Crystal	Symmetry	Case	Theory	Result	experiment
Co₄C₂AsCl	P6̄m2	at 2 GPa	revTPSS	calculated VBM–CBM gap 0.00 eV	-
ordered Hf₀.₇₅Ti₀.₂₅N	C2/m	+1.5% biaxial strain in the (010) plane, other dimensions held	DFT-PBE	avg. NN distance r_NN 2.244 angstrom; shortest Hf nearest-neighbour distance 2.238 angstrom; longest Hf bond length in the first coordination shell 2.332 angstrom	-
Fe₅Co₂Ni₃	P2/m	-	PET-OMat-S (machine-learned potential)	modulus of rigidity (Hill average) 59.19 GPa; E_VRH 157.6 GPa; Poisson's ratio (Voigt–Reuss–Hill average) 0.332; longitudinal acoustic velocity (polycrystalline average) 5.264 km s⁻¹; polycrystalline transverse sound velocity 2.643 km s⁻¹; Debye temperature (elastic) 394.0 K	-
wurtzite indium arsenide	P6₃mc	-	DFT (LDA)	compression modulus 61 GPa	InAs (4-coordinated, F-43m): bulk modulus = 59.2 GPa